## barium copper telluride BaCu₂Te₂ in No. 62, (010) slab, thickness t = 8.8 Å
HSEsol results
calculated lowest direct bandgap: 1.956 eV

## Cs2Li3At5 in C2/m, (010) surface, 7.2 Å film
PBEsol results
calculated lowest direct bandgap: 2.864 eV

## Zr₂N₂O(101) in No. 139, thickness t = 3.8 Å
HISS results
calculated lowest direct bandgap: 4.857 eV

## SrH₂PbO₂Br₂(010) in No. 8, thickness t = 6.0 Å
HSE06 results
calculated lowest direct bandgap: 4.288 eV

## BeZn3S4 in I-42m, (100) surface, 10.5 Å film
PBEsol results
calculated lowest direct bandgap: 1.433 eV

## LiBaAlF6 in P312
LDA results
calculated lowest direct bandgap: 6.890 eV

## calcium tin telluride Ca₂SnTe₃ in No. 164, (112̄0) slab, thickness t = 13.4 Å
optB86b-vdW results
calculated lowest direct bandgap: 1.310 eV

## RuAsSe(010) in No. 14, thickness t = 9.1 Å
HISS results
calculated lowest direct bandgap: 0.908 eV

## Sr₂NF, (001)-cut slab, roughly 13 Å in thickness, outermost F sites occupied by Cl
SG4 results
calculated lowest direct bandgap: 1.275 eV

## Cd4HgS4Se in Cm, (010) surface, 6.2 Å film
HISS results
calculated lowest direct bandgap: 2.783 eV

## InAlS2Se in Cmc21
SCAN+rVV10 results
calculated lowest direct bandgap: 2.274 eV

## titanium tin platinum selenide TiSn₂Pt₂Se₁₀ in No. 12
HSE06+D3(BJ) results
calculated lowest direct bandgap: 0.758 eV

## CaZnTeO5 in C2/c, (010) surface, 9.2 Å film
HSE06 results
calculated lowest direct bandgap: 3.345 eV

## Ga₅N₂P₃ in No. 44
HSEsol results
calculated lowest direct bandgap: 0.854 eV

## titanium ruthenium nickel antimonide Ti₂RuNiSb₂ in No. 122, (110) slab, thickness t = 4.2 Å
HISS results
calculated lowest direct bandgap: 0.946 eV

## Rb2CaCl2I2 in I4/mmm, (100) surface, 10.6 Å film
HSE06 results
calculated lowest direct bandgap: 4.761 eV

## CsCdInP2 in C2/m, (100) surface, 20.5 Å film
PBEsol results
calculated lowest direct bandgap: 0.753 eV

## zinc tantalum nitride Zn₂TaN₃ in No. 36, (100) slab, thickness t = 9.7 Å
PBEsol results
calculated lowest direct bandgap: 2.421 eV

## ZrSn₄S₂Se₈ in No. 8, two-dimensional crystal, 2L
optB88-vdW results
calculated lowest direct bandgap: 0.632 eV

## RhAsS in Pca21, (010) surface, 5.8 Å film
HISS results
calculated lowest direct bandgap: 1.184 eV

## gallium niobium oxide GaNbO₄ in No. 13, (010) slab, thickness t = 5.6 Å
GW (G0W0 from PBEsol) results
remark: doubtful: the cells may differ in a second way, such as a distortion that only some of them made, so their differences needn't come from the stated change
calculated lowest direct bandgap: 6.166 eV

## silver cadmium iodide Ag₂CdI₄ in No. 121, (101) slab, thickness t = 5.7 Å
HSE06 results
calculated lowest direct bandgap: 3.630 eV

## GaB2P3 in Imm2, (100) surface, 6.7 Å film
HISS results
calculated lowest direct bandgap: 1.767 eV

## SrBeSbH in P3m1, (11-20) surface, 4.2 Å film
HSE06 results
calculated lowest direct bandgap: 2.304 eV

## SnGe₄Se₄Te in No. 160
HSE06 results
calculated lowest direct bandgap: 0.694 eV

## Sn₂Ge₂S₃Se₅ in No. 6, two-dimensional crystal, 3L
PBEsol+D3 results
calculated lowest direct bandgap: 0.340 eV

## MgCdSSe(010) in No. 8, thickness t = 6.3 Å
LDA results
calculated lowest direct bandgap: 2.179 eV

## Pd₂Te₂SeS(100) in No. 4, thickness t = 6.1 Å
r2SCAN results
calculated lowest direct bandgap: 0.624 eV

## Cd₃Hg₂SeTe₄(112̄0) in No. 160, thickness t = 9.1 Å
HSE06 results
calculated lowest direct bandgap: 1.738 eV

## SrCaMgAsSb in No. 36
LDA results
calculated lowest direct bandgap: 1.076 eV

## SrAlSiH in No. 156
HSE06 results
calculated lowest direct bandgap: 1.744 eV

## rubidium calcium antimonide RbCaSb, (100)-cut slab, roughly 11 Å in thickness, outermost Ca sites occupied by Mg
HSEsol results
calculated lowest direct bandgap: 1.539 eV